Calculated properties

According to RPBE//rev-vdW-DF2, Al(CH3)F2(a) → Al(CH3)F(a) + F(a) on the Rh(111) facet (remark: this method puts whole depositions too far uphill) has an energy change of the surface reaction, each species adsorbed on its own of 0.98 eV.